Computed values

r²SCAN predicts that TiPdPb (F$\bar{4}$3m) has an elastic constant (C11) of 162 GPa, an elastic constant (C12) of 97.5 GPa and an elastic constant (C44) of 47.8 GPa.
r²SCAN gives Rb2RuO4 (Pnma) (remark: elastically unstable) an elastic constant (C44) of -1.6 GPa, an elastic constant (C55) of 14.1 GPa and an elastic constant (C66) of 11.0 GPa.
r2SCAN+rVV10 gives yttrium sesquisulfide (Y$_{2}$S$_{3}$) (R$\bar{3}$c) an elastic constant (C11) of 117 GPa, an elastic constant (C12) of 69.2 GPa, an elastic constant (C13) of 57.4 GPa, an elastic constant (C33) of 102 GPa, an elastic constant (C44) of 33.4 GPa and an elastic constant (C14) of -2.5 GPa.
r2SCAN+rVV10 gives C13H14Br2Ti (C2/c) an elastic constant (C11) of 18.4 GPa, an elastic constant (C12) of 9.0 GPa, an elastic constant (C13) of 7.0 GPa, an elastic constant (C22) of 15.2 GPa, an elastic constant (C23) of 10.3 GPa and an elastic constant (C33) of 21.2 GPa.